Formula & Symmetry & Functional & Remark & Result \\
\hline
Li2CeHfSe4 & P2/m & r2SCAN meta-GGA & - & average Bader volume per Li atom 4.0 Å^3; average Bader volume per Ce atom 20.6 Å^3; average Bader volume per Hf atom 14.6 Å^3; average Bader volume per Se atom 34.2 Å^3 \\
CsAgSnBr4 & P21/m & r2SCAN+rVV10 & - & formation enthalpy -1.06 eV/atom \\
rhombohedral BiPt₄Te₈ & R-3m, no. 166 & r2SCAN+rVV10 & - & CIELAB lightness L* 80; CIELAB a* (+ red, − green) -2; CIE 1976 b* coordinate 3; chroma C* 3 \\
monoclinic La₄RuIn₂ & P2₁/m, no. 11 & r2SCAN meta-GGA & - & La 5d projected DOS at the Fermi level (states/eV per La atom) 0.68; La 4f projected DOS at the Fermi level (states/eV per La atom) 0.086; Ru 4d projected DOS at the Fermi level (states/eV per Ru atom) 0.41; In 5s projected DOS at the Fermi level (states/eV per In atom) 0.020; In 5p projected DOS at the Fermi level (states/eV per In atom) 0.52 \\
monoclinic Tm₄O₄(BO₃)Cl & P2₁/c, no. 14 & r2SCAN shifted to the HSE06 gap & 4f levels left out & lowest photon energy with direct absorption coefficient α_dir ≥ 1 μm⁻¹ 6.63 eV; theoretical onset–gap separation (E_onset − E_gap) 0.09 eV; lowest photon energy with direct absorption coefficient α_dir ≥ 10 μm⁻¹ 7.16 eV; direct absorption coefficient at 589 nm 0.00 per μm; ideal solar cell efficiency for a 0.5 μm thick absorber with direct absorption only 0.0 % \\
orthorhombic Sc₂CoAuGa₄ & Amm2, no. 38 & r2SCAN meta-GGA & - & unscreened Drude plasma frequency ħω_p 3.66 eV; minimum unscreened ħω_p over polarizations 2.78 eV; energy of the lowest plasmon mode 14.54 eV; solar absorptance of an opaque sample 45 %; luminous transmittance of a 10 nm thick film 21 %; spectral width of the indefinite-permittivity range 0.00 eV \\
orthorhombic AuGeS & Amm2, no. 38 & r2SCAN meta-GGA & - & absorptive part of the interband relative permittivity at 3 eV 9.1; absorptive part of the interband relative permittivity at 5 eV 7.6 \\
LiVSeS & P-3m1 & HSE06 hybrid DFT & - & theoretical E_g^dir 1.56 eV \\
orthorhombic TiTa₅ & Cmmm, no. 65 & r2SCAN meta-GGA & - & N(E_F) with SOC 1.35 per eV per atom; atomisation energy per atom including spin-orbit effects 7.00 eV/atom \\
Ho2CF2 & P-3m1 & r2SCAN meta-GGA & - & elastic stiffness C11 244 GPa; elastic stiffness C12 81.5 GPa; elastic stiffness C13 89.5 GPa; elastic stiffness C33 192 GPa; elastic stiffness C44 94.8 GPa; elastic stiffness C14 9.3 GPa \\
ScIrPtSn & F-43m & r2SCAN meta-GGA & - & real part of the dielectric constant at a wavelength of 633 nm 1.4; ε″(633 nm) 11 \\
monoclinic Pt₄CuGa & C2/m, no. 12 & r2SCAN meta-GGA & - & elastic stiffness C44 46.7 GPa; elastic stiffness C55 75.9 GPa; elastic stiffness C66 75.8 GPa; elastic stiffness C15 -17.9 GPa; elastic stiffness C25 15.3 GPa; elastic stiffness C35 -3.1 GPa \\
Mg3CdS4 & P-43m & r2SCAN meta-GGA & - & bulk modulus B 60 GPa \\
Ti3NiRh2 & P4/mmm & r2SCAN meta-GGA & metallic, and in good metals electrons carry most of the heat & B/G 4.24; speed of longitudinal sound waves 5.68 km s⁻¹; S-wave velocity V_S 2.41 km s⁻¹; average speed of sound 2.72 km s⁻¹; Θ_D 334 K; minimum phonon thermal conductivity 0.99 W/(m K) \\
cubic CuGa₅O₈ & F-43m, no. 216 & r2SCAN meta-GGA & - & optical absorption per unit volume of a small spherical particle in water between 400 and 700 nm 0.61 μm²/μm³; optical absorption per unit volume of a small spherical particle in water between 700 and 1350 nm 1.6 μm²/μm³ \\
hexagonal Mn₄InC₂As & P-6m2, no. 187 & r2SCAN meta-GGA & - & ρλ product along the least favorable axis 75.2 ×10⁻¹⁶ Ω m² \\